{"compound": "vanadium aluminum carbide MAX phase", "system": "ε = -3% along [11-20], all other strain components zero", "method": "PET-MAD-S 1.6 (machine-learned potential)", "softest optical mode frequency at q = 0 (negative if unstable) [cm-1]": 109.2}
{"compound": "BiAgSeS", "space_group": "P3m1", "method": "HSE06", "E_f [eV atom⁻¹]": -0.30}
{"compound": "Ba2Au2Ag2SnGe3", "space_group": "C2", "method": "PBEsol", "bulk elastic modulus [GPa]": 69}
{"compound": "Zn2Ga2O5", "space_group": "R3m", "system": "under biaxial strain of +1.5% in the (10-10) plane", "method": "HSE06", "remark": "without LO-TO splitting", "highest Γ-point phonon frequency [cm-1]": 688}
{"compound": "HfZrCS", "space_group": "R3m", "method": "GAM", "mean atomic volume [Å^3/atom]": 15.1}
{"compound": "HfSnSe2Te2", "space_group": "C2/m", "method": "rVV10", "E_f [eV atom⁻¹]": -0.58}
{"compound": "Cs2BaMnBr6", "space_group": "P-3m1", "method": "r²SCAN", "remark": "without LO-TO splitting", "highest Γ-point phonon frequency [cm-1]": 179}
{"compound": "Al2InGaPSb3", "space_group": "Amm2", "method": "HSE06", "E_f [eV atom⁻¹]": -0.24}
{"compound": "Ba2SrH3O3Br3", "space_group": "R3", "system": "+2% [11-20] uniaxial strain", "method": "optB88-vdW", "mean atomic volume [Å^3/atom]": 21.7}
{"compound": "ZnMoN2", "space_group": "P63mc", "system": "under biaxial strain of +1% in the (10-10) plane", "method": "HSE06", "mean atomic volume [Å^3/atom]": 10.5}
{"compound": "ScIn3GaN5", "space_group": "R3m", "system": "under biaxial strain of -0.75% in the (0001) plane", "method": "HSE06", "softest optical mode frequency at q = 0 (negative if unstable) [cm-1]": 52.80}
{"compound": "TiRu2", "space_group": "Cmcm", "method": "OFR2", "N(E) within ~0.2 eV of EF [states/eV per atom]": 1.115}